As2Se5Sr6Zn2 (R-3m), neutral Vac_Se, Se-rich | r2SCAN+rVV10 | defect formation energy: 4.6 eV
Cd2HgNa2Te4 (C2/c), neutral Vac_Cd, Cd-rich | r²SCAN | defect formation energy: 1.8 eV
CaSn6Sr (R-3m), neutral Vac_Ca, Ca-rich | r²SCAN | defect formation energy: 2.2 eV
M-yttrium niobate, neutral Vac_O, O-rich | LDA | defect formation energy: 6.2 eV
Mn4MoN5 (P63/mmc), neutral N vacancy, N-rich | r²SCAN | defect formation energy: 0.8 eV
scandium(III) selenide (Ia-3), neutral Vac_Se, Se-rich | r2SCAN+rVV10 | defect formation energy: 4.1 eV
In2MgNa4PbS6Se2 (P2/m), neutral Vac_In, In-rich | r²SCAN | defect formation energy: 4.3 eV
CeK2O3 (C2/m), neutral Vac_Ce, Ce-rich | r²SCAN | defect formation energy: 14.1 eV
Ge2O6Ti (P4_2/mnm), neutral Vac_O, O-rich | r²SCAN | defect formation energy: 4.7 eV
Be8C3CaN2 (P-3m1), neutral Vac_N, N-rich | r²SCAN | defect formation energy: 4.9 eV
BrClHg (Pnma), neutral Vac_Hg, Hg-rich | r2SCAN+rVV10 | defect formation energy: 2.4 eV
silicon carbide (Pbam), neutral Vac_Si, Si-rich | r²SCAN | defect formation energy: 7.1 eV